compound & case & method & remark & In–O distance for the bond formed in the reaction, in the product [Å] \\
\hline
hydroxylated cubic bixbyite In2O3(111) with 3.4 bridging OH groups per nm² & reaction O-H* + O-InMe(dmp)* → (O)2In(dmp)* + CH4 (later ligand exchange; following O-H* + InMe2(dmp) → O-InMe(dmp)* + CH4; the grafted In is bonded to one O and one OH of the surface; dmp = 3-dimethylaminopropyl), 1.78 nm² cell & r2SCAN+rVV10 & may be largely strain & 2.10 \\